Calculated properties

Q: What does DD-r2SCANH give for tellurium incorporated on the bromine sublattice in monoclinic H<sub>6</sub>AlO<sub>4</sub>Br (space group C2/c) (1 in 4)?
A: The calculated HOMO-LUMO gap is 3.807 eV, the total magnetization of the cell is 1 μB and the max. atomic spin moment m<sub>s</sub> is 0.608 μB.

Task: estimate the HSE03 result for a neutral zinc monovacancy (next to 2 Sc, 4 Y and 8 Zn) in tetragonal YScZn<sub>6</sub> (space group P4/mmm) (32-atom cell).
Answer: DOS within ~0.4 eV of E<sub>F</sub> 0.283 states/eV per atom

Q: What does r²SCAN give for a neutral iridium monovacancy (site 2 of 2) in tetragonal Nb<sub>5</sub>Ir<sub>4</sub>Zn (space group P4/mmm) (40-atom cell)?
A: The DOS within ~0.4 eV of E<sub>F</sub> is 0.780 states/eV per atom.

Task: estimate the LDA result for a neutral chromium monovacancy in cubic Cr<sub>4</sub>SnSe<sub>8</sub> (space group F-43m) (26-atom cell).
Answer: DOS within ~0.4 eV of E<sub>F</sub> 0.324 states/eV per atom, spin polarization near E<sub>F</sub> 71.54 %, total magnetization of the cell 17.29 μB and max. atomic spin moment m<sub>s</sub> 3.174 μB

Q: What does r2SCAN+SOC give for tetragonal Ti<sub>2</sub>MoSb(110) surface (space group P4/mmm) (4.8 Å film)?
A: The E<sub>vac</sub> − E<sub>F</sub> is 4.38 eV.

Q: What does SevenNet-l3i5 (machine-learned potential) give for YPt2Al (space group R-3m)?
A: The shear modulus (VRH average) is 32.21 GPa, the Hill-averaged Young's modulus is 88.29 GPa, the C<sub>11</sub> is 195.9 GPa, the C<sub>12</sub> is 117.0 GPa, the C<sub>13</sub> is 96.99 GPa and the C<sub>33</sub> is 104.0 GPa.

Task: estimate the PBEsol result for the (110) surface of MgRh3In2 (space group P4/mmm) (4.5 Å film).
Answer: DOS within ~0.2 eV of E<sub>F</sub> 0.918 states/eV per atom

Task: estimate the r²SCAN result for tetragonal Nb<sub>2</sub>MnIn (space group P4/mmm).
Answer: mean atomic volume 17.0 Å³/atom

Q: What does rVV10 give for bromine incorporated on the selenium sublattice (site 7 of 10) in trigonal ZrSnPt<sub>3</sub>Se<sub>10</sub> (space group P3m1) (1 in 30)?
A: The substitution energy E<sub>sub</sub> is 0.15 eV.

Q: What does HSE12s give for rhombohedral LaYGeSe(11-20) surface (space group R3m) (8.4 Å film)?
A: The electron affinity (EA) is 3.48 eV.

Task: estimate the PBEsol result for molybdenum incorporated on the vanadium sublattice (site 2 of 3) in monoclinic Ba<sub>2</sub>V<sub>3</sub>O<sub>9</sub> (space group P2<sub>1</sub>) (1 in 6).
Answer: total magnetization of the cell 3 μB and max. atomic spin moment m<sub>s</sub> 1.118 μB

Q: What does PBEsol give for a (100) thin film of SrRhZn (about 9 Å thick (on the ordered crystal's own axes), with Ru for the outermost Rh)?
A: The average nearest-neighbour interatomic distance is 2.688 angstrom, the out-of-plane distance between the outermost atoms is 8.472 angstrom and the substituent–host nearest-neighbor distance in the film is 2.461 angstrom.

Task: estimate the PET-MAD-S 1.6 (machine-learned potential) result for cubic Ra<sub>2</sub>PbTeO<sub>6</sub> (space group Fm-3m).
Answer: mean atomic volume 17.0 Å³/atom

Task: estimate the r2SCAN+D3(BJ)-ATM result for a neutral indium monovacancy (site 2 of 3) in orthorhombic In<sub>3</sub>Ga<sub>2</sub>Al<sub>3</sub>As<sub>8</sub> (space group P222) (32-atom cell, from the pure elements).
Answer: ΔE<sub>f</sub> 3.98 eV

Task: estimate the MACE-MPA-0 (machine-learned potential) result for MgMnGe (space group P4/nmm).
Answer: formation energy from the elements -0.20 eV/atom

Q: What does optPBE-vdW give for monoclinic VTe<sub>3</sub> (space group P2<sub>1</sub>/m)?
A: The total magnetic moment per atom is 0.15 Bohr magnetons per atom.

Task: estimate the OFR2 result for monoclinic Al<sub>2</sub>B<sub>4</sub>N<sub>5</sub>As (space group Cm).
Answer: calculated HOMO-LUMO gap 0.000 eV

Task: estimate the r²SCAN result for tin incorporated on the bismuth sublattice in triclinic Sr<sub>2</sub>HgPBi (space group P-1) (1 in 6).
Answer: cell length a 4.521 angstrom, cell parameter along the b axis 8.015 angstrom, c-axis lattice parameter 9.509 angstrom, average nearest-neighbor distance at the 2-coordinate dopant site 2.752 angstrom and atomic volume change ΔΩ/Ω<sub>0</sub> -0.182 %

Q: What does vdW-DF3-opt1 give for cubic ZrPtNi<sub>4</sub> (space group F-43m)?
A: The DOS within ~0.4 eV of E<sub>F</sub> is 1.126 states/eV per atom.

Task: estimate the PBEsol result for In3TeSeS2 (space group P-1).
Answer: DOS within ~0.4 eV of E<sub>F</sub> 0.207 states/eV per atom and E<sub>mix</sub> (ref. In<sub>3</sub>Se<sub>2</sub>S<sub>2</sub> and In<sub>3</sub>Te<sub>2</sub>S<sub>2</sub>, both C2/m) 2.557 meV/atom

Q: What does SOGGA give for a neutral aluminum monovacancy (site 7 of 8) in orthorhombic TiW<sub>2</sub>MoAl<sub>12</sub> (space group Pmm2) (32-atom cell)?
A: The DOS within ~0.4 eV of E<sub>F</sub> is 0.343 states/eV per atom.

Q: What does LDA give for monoclinic Mg<sub>2</sub>Zn<sub>8</sub>Se<sub>2</sub>Te<sub>3</sub>S<sub>5</sub> (space group Pm)?
A: The hole effective mass (harmonic mean over directions) is 0.285 m₀.

Task: estimate the HSE06 result for Hg2Mg2S3Te (space group P4mm).
Answer: calculated band gap 0.00 eV

Q: What does PBEsol give for a neutral gallium antisite on the chromium site in hexagonal TaCrGaC (space group P-6m2) (32-atom cell) (remark: doubtful)?
A: The total magnetization of the cell is 1.266 μB.